First-principles data

Sr4ZnS5 [I4/mmm] was studied in WC, where its formation energy from the elements equals -1.92 eV/atom. As measured, unstrained Si (phase not stated) has a smallest direct gap of 3.4 eV (4 K). hexagonal diamond Si [P63/mmc] (+3% shear strain between [1-100] and [0001]) was studied in HSE06 hybrid DFT, where its calculated smallest direct gap equals 1.638 eV, its strain energy per atom equals 3.041 meV atom⁻¹ and its shear stress component equals 1.615 GPa. Within DFT (PBEsol), SrZrPbO5 [P-1] (remark: doubtful) is found to have a hole effective mass mh* harmonically averaged over directions of 3.127 mₑ. Within DFT (PBEsol), Cd2HgZn3Se6 [P3m1] (remark: doubtful: the gap is so narrow that the bands may be inverted) is found to have a hole effective mass mh* harmonically averaged over directions of 0.117 mₑ.